Relaxed structures from a DFT study of the reaction CCTBA → CO* + C11H10Co2O5* (dissociative adsorption) on bare TiN(100)

They can include metastable forms and reference structures, such as a clean host or a free molecule. Learned potentials proposed many of the starting structures, and made any amorphous part.

A slab (C12Co2H10N52O6Ti52), relaxed in r2SCAN+rVV10 with the first 52 atoms held:
134
Lattice="10.77 0 0 0 10.77 0 0 0 27.5" pbc="T T F"
N 0 0 6
Ti 2.071 0.414 6
N 4.142 0.828 6
Ti 6.213 1.243 6
N 8.285 1.657 6
Ti 10.356 2.071 6
N 1.657 2.485 6
Ti 3.728 2.9 6
N 5.799 3.314 6
Ti 7.87 3.728 6
N 9.941 4.142 6
Ti 1.243 4.557 6
N 3.314 4.971 6
Ti 5.385 5.385 6
N 7.456 5.799 6
Ti 9.527 6.213 6
N 0.828 6.628 6
Ti 2.9 7.042 6
N 4.971 7.456 6
Ti 7.042 7.87 6
N 9.113 8.285 6
Ti 0.414 8.699 6
N 2.485 9.113 6
Ti 4.557 9.527 6
N 6.628 9.941 6
Ti 8.699 10.356 6
Ti 0 0 8.112
N 2.071 0.414 8.112
Ti 4.142 0.828 8.112
N 6.213 1.243 8.112
Ti 8.285 1.657 8.112
N 10.356 2.071 8.112
Ti 1.657 2.485 8.112
N 3.728 2.9 8.112
Ti 5.799 3.314 8.112
N 7.87 3.728 8.112
Ti 9.941 4.142 8.112
N 1.243 4.557 8.112
Ti 3.314 4.971 8.112
N 5.385 5.385 8.112
Ti 7.456 5.799 8.112
N 9.527 6.213 8.112
Ti 0.828 6.628 8.112
N 2.9 7.042 8.112
Ti 4.971 7.456 8.112
N 7.042 7.87 8.112
Ti 9.113 8.285 8.112
N 0.414 8.699 8.112
Ti 2.485 9.113 8.112
N 4.557 9.527 8.112
Ti 6.628 9.941 8.112
N 8.699 10.356 8.112
Ti 2.068 0.41 10.223
N 4.146 0.831 10.241
Ti 6.227 1.266 10.236
N 8.284 1.66 10.247
Ti 10.336 2.086 10.228
N 1.655 2.486 10.244
Ti 3.74 2.902 10.227
N 5.804 3.318 10.247
Ti 1.22 4.564 10.229
N 3.314 4.971 10.238
Ti 5.408 5.378 10.23
N 0.824 6.624 10.248
Ti 2.888 7.039 10.227
N 4.973 7.455 10.244
Ti 7.061 7.855 10.228
N 9.114 8.282 10.247
Ti 0.401 8.675 10.237
N 2.482 9.11 10.241
Ti 4.56 9.531 10.223
N 6.63 9.944 10.241
Ti 8.699 10.356 10.232
N 10.768 10.767 10.241
Ti 7.876 3.741 10.254
N 9.937 4.143 10.268
N 7.46 5.798 10.269
Ti 9.521 6.202 10.254
Ti 4.144 0.829 12.237
Ti 1.662 2.48 12.236
Ti 3.314 4.971 12.226
Ti 4.965 7.46 12.237
Ti 2.484 9.112 12.238
Ti 6.626 9.947 12.232
Ti 0.001 10.766 12.233
Ti 8.283 1.649 12.31
N 10.38 2.057 12.326
Ti 5.793 3.312 12.311
N 7.871 3.73 12.323
N 1.263 4.539 12.326
N 5.364 5.402 12.328
N 9.528 6.211 12.324
Ti 0.835 6.629 12.313
N 7.016 7.887 12.322
Ti 9.116 8.293 12.311
N 2.073 0.412 12.382
N 6.206 1.235 12.371
N 3.719 2.898 12.369
Ti 9.948 4.136 12.366
Ti 7.448 5.807 12.374
N 2.908 7.043 12.371
N 0.421 8.706 12.374
N 4.554 9.53 12.382
N 8.699 10.356 12.357
O 8.495 1.83 14.504
O 5.856 3.55 14.529
O 0.763 6.346 14.531
O 8.89 8.108 14.515
C 9.119 2.787 14.817
C 6.489 4.507 14.825
C 0.142 5.378 14.817
C 8.221 7.159 14.759
Co 7.336 5.863 15.449
Co 10.017 4.081 15.497
C 6.126 6.747 16.376
C 0.46 3.267 16.481
C 9.074 5.622 16.512
H 6.772 2.286 16.682
C 8.383 4.553 16.768
O 5.281 7.365 16.853
O 1.313 2.689 16.993
H 9.612 6.43 16.975
H 8.379 1.752 17.196
C 7.489 2.302 17.503
H 5.77 4.397 17.763
C 7.841 3.731 17.913
H 7.044 1.782 18.354
C 6.588 4.409 18.483
H 9.84 3.235 18.639
H 6.788 5.445 18.762
C 8.923 3.697 19.004
H 6.269 3.867 19.375
H 9.155 4.704 19.354
H 8.561 3.11 19.851

A slab (C12Co2H10N52O6Ti52), relaxed in r2SCAN+rVV10 with the first 52 atoms held:
134
Lattice="10.77 0 0 0 10.77 0 0 0 27.5" pbc="T T F"
N 0 0 6
Ti 2.071 0.414 6
N 4.142 0.828 6
Ti 6.213 1.243 6
N 8.285 1.657 6
Ti 10.356 2.071 6
N 1.657 2.485 6
Ti 3.728 2.9 6
N 5.799 3.314 6
Ti 7.87 3.728 6
N 9.941 4.142 6
Ti 1.243 4.557 6
N 3.314 4.971 6
Ti 5.385 5.385 6
N 7.456 5.799 6
Ti 9.527 6.213 6
N 0.828 6.628 6
Ti 2.9 7.042 6
N 4.971 7.456 6
Ti 7.042 7.87 6
N 9.113 8.285 6
Ti 0.414 8.699 6
N 2.485 9.113 6
Ti 4.557 9.527 6
N 6.628 9.941 6
Ti 8.699 10.356 6
Ti 0 0 8.112
N 2.071 0.414 8.112
Ti 4.142 0.828 8.112
N 6.213 1.243 8.112
Ti 8.285 1.657 8.112
N 10.356 2.071 8.112
Ti 1.657 2.485 8.112
N 3.728 2.9 8.112
Ti 5.799 3.314 8.112
N 7.87 3.728 8.112
Ti 9.941 4.142 8.112
N 1.243 4.557 8.112
Ti 3.314 4.971 8.112
N 5.385 5.385 8.112
Ti 7.456 5.799 8.112
N 9.527 6.213 8.112
Ti 0.828 6.628 8.112
N 2.9 7.042 8.112
Ti 4.971 7.456 8.112
N 7.042 7.87 8.112
Ti 9.113 8.285 8.112
N 0.414 8.699 8.112
Ti 2.485 9.113 8.112
N 4.557 9.527 8.112
Ti 6.628 9.941 8.112
N 8.699 10.356 8.112
Ti 2.067 0.41 10.223
N 4.145 0.831 10.241
Ti 6.227 1.266 10.236
N 8.284 1.66 10.248
Ti 10.336 2.087 10.23
N 1.655 2.486 10.244
Ti 3.74 2.902 10.227
N 5.804 3.318 10.246
Ti 1.219 4.563 10.229
N 3.314 4.971 10.237
Ti 5.408 5.377 10.228
N 0.824 6.624 10.247
Ti 2.887 7.04 10.227
N 4.973 7.455 10.244
Ti 7.062 7.856 10.229
N 9.113 8.282 10.249
Ti 0.4 8.676 10.237
N 2.482 9.111 10.241
Ti 4.56 9.532 10.223
N 6.63 9.944 10.241
Ti 8.699 10.356 10.232
N 10.768 10.768 10.241
Ti 7.878 3.74 10.254
N 9.938 4.143 10.269
N 7.46 5.798 10.268
Ti 9.522 6.201 10.255
Ti 4.144 0.829 12.237
Ti 1.663 2.479 12.237
Ti 3.315 4.97 12.225
Ti 4.964 7.461 12.237
Ti 2.484 9.112 12.237
Ti 6.626 9.946 12.232
Ti 0.001 10.765 12.233
Ti 8.283 1.649 12.311
N 10.379 2.056 12.33
Ti 5.793 3.311 12.311
N 7.872 3.729 12.323
N 1.266 4.538 12.32
N 5.365 5.403 12.324
N 9.524 6.214 12.324
Ti 0.835 6.631 12.311
N 7.017 7.885 12.326
Ti 9.114 8.293 12.313
N 2.073 0.411 12.382
N 6.206 1.235 12.371
N 3.72 2.898 12.369
Ti 9.95 4.136 12.376
Ti 7.45 5.806 12.366
N 2.908 7.043 12.37
N 0.421 8.706 12.374
N 4.554 9.53 12.382
N 8.698 10.355 12.357
O 8.474 1.797 14.53
O 5.878 3.581 14.504
O 0.749 6.348 14.514
O 8.883 8.121 14.532
C 9.112 2.75 14.828
C 6.523 4.525 14.815
C 0.128 5.366 14.756
C 8.227 7.176 14.818
Co 10.041 4.052 15.449
Co 7.37 5.852 15.496
C 0.547 3.27 16.379
C 9.157 5.571 16.507
C 6.153 6.661 16.477
H 6.957 2.168 16.694
C 8.431 4.528 16.769
O 1.434 2.719 16.861
H 9.702 6.376 16.968
O 5.291 7.229 16.987
H 5.846 3.451 17.196
C 6.694 2.842 17.51
H 9.289 2.061 17.775
C 7.878 3.717 17.917
H 6.382 2.238 18.364
C 8.985 2.824 18.492
H 6.646 5.37 18.637
H 9.865 3.407 18.77
C 7.43 4.708 19.003
H 8.269 5.317 19.344
H 8.606 2.324 19.386
H 7.035 4.153 19.856

A slab (C12Co2H10N52O6Ti52), relaxed in r2SCAN+rVV10 with the first 52 atoms held:
134
Lattice="10.77 0 0 0 10.77 0 0 0 27.5" pbc="T T F"
N 0 0 6
Ti 2.071 0.414 6
N 4.142 0.828 6
Ti 6.214 1.243 6
N 8.285 1.657 6
Ti 10.356 2.071 6
N 1.657 2.485 6
Ti 3.728 2.9 6
N 5.799 3.314 6
Ti 7.87 3.728 6
N 9.942 4.142 6
Ti 1.243 4.557 6
N 3.314 4.971 6
Ti 5.385 5.385 6
N 7.456 5.799 6
Ti 9.527 6.214 6
N 0.828 6.628 6
Ti 2.9 7.042 6
N 4.971 7.456 6
Ti 7.042 7.87 6
N 9.113 8.285 6
Ti 0.414 8.699 6
N 2.485 9.113 6
Ti 4.557 9.527 6
N 6.628 9.942 6
Ti 8.699 10.356 6
Ti 0 0 8.112
N 2.071 0.414 8.112
Ti 4.142 0.828 8.112
N 6.214 1.243 8.112
Ti 8.285 1.657 8.112
N 10.356 2.071 8.112
Ti 1.657 2.485 8.112
N 3.728 2.9 8.112
Ti 5.799 3.314 8.112
N 7.87 3.728 8.112
Ti 9.942 4.142 8.112
N 1.243 4.557 8.112
Ti 3.314 4.971 8.112
N 5.385 5.385 8.112
Ti 7.456 5.799 8.112
N 9.527 6.214 8.112
Ti 0.828 6.628 8.112
N 2.9 7.042 8.112
Ti 4.971 7.456 8.112
N 7.042 7.87 8.112
Ti 9.113 8.285 8.112
N 0.414 8.699 8.112
Ti 2.485 9.113 8.112
N 4.557 9.527 8.112
Ti 6.628 9.942 8.112
N 8.699 10.356 8.112
Ti 2.069 0.41 10.221
N 4.146 0.829 10.24
Ti 6.228 1.261 10.234
N 8.284 1.659 10.249
Ti 10.337 2.081 10.226
N 1.655 2.487 10.242
Ti 3.742 2.905 10.224
N 5.802 3.32 10.24
Ti 7.871 3.74 10.249
Ti 1.225 4.567 10.227
N 3.315 4.973 10.239
Ti 5.404 5.394 10.242
Ti 9.517 6.206 10.247
N 0.827 6.625 10.249
Ti 2.901 7.042 10.233
Ti 7.046 7.853 10.24
N 9.111 8.282 10.242
Ti 0.405 8.676 10.236
N 2.483 9.111 10.242
Ti 4.562 9.518 10.228
N 6.629 9.942 10.242
Ti 8.699 10.353 10.233
N 10.769 10.767 10.24
N 9.937 4.144 10.261
N 7.458 5.799 10.263
N 4.971 7.456 10.256
Ti 4.143 0.829 12.233
Ti 1.662 2.482 12.232
Ti 3.313 4.97 12.228
Ti 2.479 9.114 12.238
Ti 6.628 9.949 12.233
Ti 0.001 10.768 12.232
Ti 8.289 1.652 12.312
N 10.379 2.063 12.334
Ti 5.793 3.302 12.293
N 7.877 3.726 12.317
Ti 9.947 4.137 12.328
N 1.257 4.537 12.334
N 5.362 5.394 12.329
N 9.534 6.207 12.316
Ti 0.834 6.623 12.312
Ti 4.952 7.47 12.323
N 7.022 7.892 12.325
Ti 9.125 8.295 12.296
N 2.073 0.414 12.381
N 6.208 1.235 12.37
N 3.719 2.897 12.369
Ti 7.451 5.804 12.364
N 2.896 7.042 12.363
N 0.422 8.706 12.373
N 4.55 9.541 12.371
N 8.701 10.357 12.363
O 8.539 1.87 14.542
O 5.895 3.474 14.52
O 8.983 8.092 14.51
O 0.747 6.301 14.561
C 6.516 4.454 14.74
C 8.289 7.149 14.682
O 4.978 7.456 14.669
C 9.096 2.842 14.922
C 0.087 5.39 14.923
Co 7.261 5.907 15.268
C 5.809 6.89 15.29
Co 9.875 4.185 15.665
C 8.852 5.758 16.563
H 6.658 2.327 16.658
C 8.138 4.698 16.785
C 0.192 3.462 16.85
H 9.34 6.588 17.043
H 8.22 1.957 17.401
H 5.415 4.457 17.363
O 0.972 2.938 17.514
C 7.262 2.455 17.556
C 7.462 3.931 17.894
C 6.105 4.578 18.198
H 6.748 1.962 18.384
H 6.212 5.645 18.398
H 9.355 3.636 18.941
H 5.669 4.098 19.078
C 8.366 4.051 19.133
H 8.478 5.094 19.432
H 7.919 3.498 19.962

A slab (C12Co2H10N52O6Ti52), relaxed in r2SCAN+rVV10 with the first 52 atoms held:
134
Lattice="10.77 0 0 0 10.77 0 0 0 27.5" pbc="T T F"
N 0 0 6
Ti 2.071 0.414 6
N 4.142 0.828 6
Ti 6.213 1.243 6
N 8.285 1.657 6
Ti 10.356 2.071 6
N 1.657 2.485 6
Ti 3.728 2.9 6
N 5.799 3.314 6
Ti 7.87 3.728 6
N 9.941 4.142 6
Ti 1.243 4.557 6
N 3.314 4.971 6
Ti 5.385 5.385 6
N 7.456 5.799 6
Ti 9.527 6.213 6
N 0.828 6.628 6
Ti 2.9 7.042 6
N 4.971 7.456 6
Ti 7.042 7.87 6
N 9.113 8.285 6
Ti 0.414 8.699 6
N 2.485 9.113 6
Ti 4.557 9.527 6
N 6.628 9.941 6
Ti 8.699 10.356 6
Ti 0 0 8.112
N 2.071 0.414 8.112
Ti 4.142 0.828 8.112
N 6.213 1.243 8.112
Ti 8.285 1.657 8.112
N 10.356 2.071 8.112
Ti 1.657 2.485 8.112
N 3.728 2.9 8.112
Ti 5.799 3.314 8.112
N 7.87 3.728 8.112
Ti 9.941 4.142 8.112
N 1.243 4.557 8.112
Ti 3.314 4.971 8.112
N 5.385 5.385 8.112
Ti 7.456 5.799 8.112
N 9.527 6.213 8.112
Ti 0.828 6.628 8.112
N 2.9 7.042 8.112
Ti 4.971 7.456 8.112
N 7.042 7.87 8.112
Ti 9.113 8.285 8.112
N 0.414 8.699 8.112
Ti 2.485 9.113 8.112
N 4.557 9.527 8.112
Ti 6.628 9.941 8.112
N 8.699 10.356 8.112
N 10.769 0.001 10.238
Ti 2.072 0.418 10.218
N 4.144 0.831 10.239
Ti 6.213 1.261 10.224
N 8.281 1.662 10.245
Ti 10.344 2.084 10.221
N 1.658 2.488 10.24
Ti 3.737 2.933 10.244
Ti 1.252 4.559 10.241
N 3.318 4.973 10.218
Ti 9.508 6.206 10.236
N 0.829 6.625 10.244
Ti 2.922 7.017 10.242
Ti 7.045 7.843 10.241
N 9.111 8.279 10.246
Ti 0.404 8.691 10.22
N 2.487 9.108 10.239
Ti 4.565 9.51 10.222
N 6.628 9.939 10.243
Ti 8.699 10.34 10.228
N 5.8 3.321 10.26
Ti 7.858 3.754 10.253
N 9.938 4.145 10.25
Ti 5.386 5.385 10.266
N 7.453 5.798 10.286
N 4.975 7.451 10.258
Ti 4.141 0.826 12.229
Ti 8.284 1.656 12.239
Ti 1.652 2.47 12.23
Ti 0.824 6.636 12.231
Ti 2.485 9.114 12.229
Ti 6.629 9.942 12.232
Ti -0.001 10.767 12.23
N 3.719 2.867 12.349
Ti 5.793 3.305 12.334
Ti 9.961 4.137 12.314
N 1.23 4.55 12.334
Ti 3.299 4.966 12.326
N 5.388 5.383 12.345
N 9.548 6.209 12.326
Ti 4.954 7.467 12.335
N 7.036 7.894 12.328
Ti 9.13 8.298 12.318
N 2.069 0.411 12.378
N 6.215 1.229 12.356
N 10.359 2.054 12.351
N 7.874 3.722 12.371
Ti 7.457 5.815 12.419
N 2.882 7.065 12.355
N 0.426 8.705 12.358
N 4.552 9.54 12.365
N 8.698 10.366 12.369
O 5.695 3.218 14.532
O 10.192 4.019 14.544
C 3.047 4.833 14.483
O 4.955 7.375 14.547
O 9.138 8.124 14.501
C 8.469 7.181 14.8
C 5.861 6.715 14.957
C 6.56 3.503 15.287
C 9.305 3.838 15.297
Co 7.358 6.095 15.422
O 2.757 4.684 15.57
Co 7.909 3.816 16.286
C 8.463 5.655 16.966
H 4.449 5.794 17.17
C 7.197 5.478 17.279
H 9.414 5.995 17.337
C 8.032 2.586 17.548
H 4.834 4.151 17.705
H 5.886 7.743 17.84
C 4.824 5.201 18.005
O 8.126 1.707 18.281
C 6.221 5.667 18.398
C 6.191 7.17 18.718
H 4.134 5.315 18.845
H 7.175 7.522 19.031
H 6.667 3.816 19.457
H 5.48 7.361 19.525
C 6.704 4.891 19.631
H 7.729 5.164 19.888
H 6.061 5.12 20.483

A slab (C12Co2H10N52O6Ti52), relaxed in r2SCAN+rVV10 with the first 52 atoms held:
134
Lattice="10.77 0 0 0 10.77 0 0 0 27.5" pbc="T T F"
N 0 0 6
Ti 2.071 0.414 6
N 4.142 0.828 6
Ti 6.213 1.243 6
N 8.285 1.657 6
Ti 10.356 2.071 6
N 1.657 2.485 6
Ti 3.728 2.9 6
N 5.799 3.314 6
Ti 7.87 3.728 6
N 9.941 4.142 6
Ti 1.243 4.557 6
N 3.314 4.971 6
Ti 5.385 5.385 6
N 7.456 5.799 6
Ti 9.527 6.213 6
N 0.828 6.628 6
Ti 2.9 7.042 6
N 4.971 7.456 6
Ti 7.042 7.87 6
N 9.113 8.285 6
Ti 0.414 8.699 6
N 2.485 9.113 6
Ti 4.557 9.527 6
N 6.628 9.941 6
Ti 8.699 10.356 6
Ti 0 0 8.112
N 2.071 0.414 8.112
Ti 4.142 0.828 8.112
N 6.213 1.243 8.112
Ti 8.285 1.657 8.112
N 10.356 2.071 8.112
Ti 1.657 2.485 8.112
N 3.728 2.9 8.112
Ti 5.799 3.314 8.112
N 7.87 3.728 8.112
Ti 9.941 4.142 8.112
N 1.243 4.557 8.112
Ti 3.314 4.971 8.112
N 5.385 5.385 8.112
Ti 7.456 5.799 8.112
N 9.527 6.213 8.112
Ti 0.828 6.628 8.112
N 2.9 7.042 8.112
Ti 4.971 7.456 8.112
N 7.042 7.87 8.112
Ti 9.113 8.285 8.112
N 0.414 8.699 8.112
Ti 2.485 9.113 8.112
N 4.557 9.527 8.112
Ti 6.628 9.941 8.112
N 8.699 10.356 8.112
N 10.769 0.001 10.238
Ti 2.072 0.418 10.218
N 4.144 0.831 10.239
Ti 6.213 1.261 10.224
N 8.281 1.662 10.245
Ti 10.344 2.084 10.221
N 1.658 2.488 10.24
Ti 3.738 2.933 10.244
N 9.938 4.145 10.25
Ti 1.252 4.559 10.241
N 3.319 4.973 10.217
Ti 9.507 6.206 10.235
N 0.829 6.625 10.243
Ti 2.922 7.017 10.243
Ti 7.045 7.843 10.241
N 9.111 8.279 10.246
Ti 0.404 8.691 10.22
N 2.487 9.108 10.239
Ti 4.565 9.509 10.222
N 6.628 9.939 10.243
Ti 8.699 10.34 10.228
N 5.8 3.321 10.261
Ti 7.858 3.755 10.253
Ti 5.386 5.385 10.267
N 7.453 5.798 10.286
N 4.975 7.451 10.258
Ti 4.142 0.826 12.229
Ti 8.285 1.656 12.239
Ti 1.653 2.47 12.23
Ti 0.824 6.636 12.231
Ti 2.485 9.114 12.229
Ti 6.629 9.942 12.232
Ti -0.001 10.767 12.23
N 3.719 2.867 12.349
Ti 5.792 3.304 12.334
Ti 9.961 4.137 12.313
N 1.23 4.55 12.333
Ti 3.299 4.965 12.326
N 5.388 5.383 12.346
N 9.548 6.21 12.326
Ti 4.954 7.467 12.335
N 7.036 7.893 12.329
Ti 9.13 8.298 12.318
N 2.069 0.412 12.378
N 6.215 1.229 12.356
N 10.359 2.054 12.351
N 7.874 3.722 12.372
Ti 7.457 5.815 12.42
N 2.883 7.066 12.356
N 0.426 8.705 12.358
N 4.552 9.54 12.365
N 8.699 10.366 12.368
O 5.692 3.207 14.535
O 10.194 4.03 14.538
C 3.031 4.84 14.482
O 4.961 7.373 14.545
O 9.14 8.129 14.503
C 8.474 7.185 14.806
C 5.868 6.712 14.952
C 6.559 3.48 15.291
C 9.302 3.848 15.285
Co 7.364 6.096 15.425
O 2.722 4.702 15.565
Co 7.911 3.811 16.28
C 8.446 5.647 16.979
H 4.431 5.857 17.143
C 7.176 5.463 17.272
H 9.39 5.986 17.369
C 8.086 2.597 17.551
H 4.777 4.183 17.6
H 5.93 7.741 17.902
C 4.785 5.217 17.951
O 8.226 1.736 18.298
C 6.186 5.632 18.382
H 4.088 5.303 18.788
C 6.191 7.121 18.762
H 7.178 7.424 19.117
H 6.555 3.732 19.382
C 6.628 4.798 19.592
H 5.466 7.302 19.558
H 7.659 5.026 19.87
H 5.983 5.022 20.445

A slab (C12Co2H10N52O6Ti52), relaxed in r2SCAN+rVV10 with the first 52 atoms held:
134
Lattice="10.77 0 0 0 10.77 0 0 0 27.5" pbc="T T F"
N 0 0 6
Ti 2.071 0.414 6
N 4.142 0.828 6
Ti 6.214 1.243 6
N 8.285 1.657 6
Ti 10.356 2.071 6
N 1.657 2.485 6
Ti 3.728 2.9 6
N 5.799 3.314 6
Ti 7.87 3.728 6
N 9.942 4.142 6
Ti 1.243 4.557 6
N 3.314 4.971 6
Ti 5.385 5.385 6
N 7.456 5.799 6
Ti 9.527 6.214 6
N 0.828 6.628 6
Ti 2.9 7.042 6
N 4.971 7.456 6
Ti 7.042 7.87 6
N 9.113 8.285 6
Ti 0.414 8.699 6
N 2.485 9.113 6
Ti 4.557 9.527 6
N 6.628 9.942 6
Ti 8.699 10.356 6
Ti 0 0 8.112
N 2.071 0.414 8.112
Ti 4.142 0.828 8.112
N 6.214 1.243 8.112
Ti 8.285 1.657 8.112
N 10.356 2.071 8.112
Ti 1.657 2.485 8.112
N 3.728 2.9 8.112
Ti 5.799 3.314 8.112
N 7.87 3.728 8.112
Ti 9.942 4.142 8.112
N 1.243 4.557 8.112
Ti 3.314 4.971 8.112
N 5.385 5.385 8.112
Ti 7.456 5.799 8.112
N 9.527 6.214 8.112
Ti 0.828 6.628 8.112
N 2.9 7.042 8.112
Ti 4.971 7.456 8.112
N 7.042 7.87 8.112
Ti 9.113 8.285 8.112
N 0.414 8.699 8.112
Ti 2.485 9.113 8.112
N 4.557 9.527 8.112
Ti 6.628 9.942 8.112
N 8.699 10.356 8.112
Ti 2.045 0.439 10.243
N 4.14 0.83 10.242
Ti 6.229 1.26 10.221
N 1.654 2.484 10.218
Ti 3.719 2.897 10.249
N 5.802 3.313 10.244
Ti 7.885 3.712 10.238
Ti 1.236 4.525 10.249
N 3.312 4.967 10.246
Ti 5.393 5.367 10.227
N 7.46 5.795 10.242
Ti 9.529 6.213 10.233
N 0.827 6.625 10.244
Ti 2.894 7.035 10.218
N 4.973 7.453 10.237
Ti 7.058 7.875 10.225
Ti 0.392 8.711 10.23
N 2.478 9.116 10.24
Ti 4.556 9.531 10.216
N 6.633 9.946 10.243
Ti 8.713 10.368 10.247
N 10.767 0.006 10.255
N 8.29 1.656 10.27
Ti 10.359 2.073 10.257
N 9.944 4.141 10.263
N 9.112 8.287 10.257
Ti 4.148 0.813 12.232
Ti 3.322 4.981 12.241
Ti 7.453 5.798 12.234
Ti 0.83 6.628 12.238
Ti 4.97 7.457 12.226
Ti 2.483 9.112 12.23
Ti 6.621 9.937 12.238
Ti 0.01 -0.001 12.338
N 6.202 1.22 12.307
N 10.345 2.082 12.323
Ti 1.676 2.493 12.329
Ti 5.786 3.312 12.315
N 7.876 3.745 12.325
Ti 9.947 4.158 12.334
Ti 9.103 8.274 12.325
N 2.09 0.39 12.351
Ti 8.28 1.656 12.378
N 3.751 2.903 12.363
N 1.251 4.586 12.367
N 5.385 5.395 12.375
N 9.526 6.215 12.355
N 2.902 7.044 12.381
N 7.023 7.866 12.356
N 0.424 8.691 12.361
N 4.553 9.52 12.362
N 8.684 10.349 12.352
O 10.747 0.181 14.413
C 1.803 2.468 14.504
O 6.028 3.092 14.478
O 9.923 4.09 14.614
O 8.913 8.166 14.608
H 5.287 0.509 14.742
C 6.979 2.423 14.761
C 9.759 0.487 15.045
C 9.406 3.162 15.139
H 5.884 9.643 15.097
Co 8.426 1.788 15.384
C 8.761 8.986 15.441
C 5.266 10.466 15.475
O 1.946 2.448 15.629
H 4.238 10.105 15.573
Co 8.92 10.389 16.418
H 5.031 2.218 16.62
C 7.251 0.542 16.744
C 5.797 0.183 16.821
C 8.206 1.21 17.347
C 4.974 1.381 17.314
H 3.926 1.094 17.421
C 10.32 10.106 17.434
H 6.243 8.933 17.502
C 5.683 9.806 17.841
H 4.632 9.533 17.967
O 0.464 9.894 18.096
H 8.454 1.775 18.229
H 5.339 1.716 18.287
H 6.08 10.11 18.81
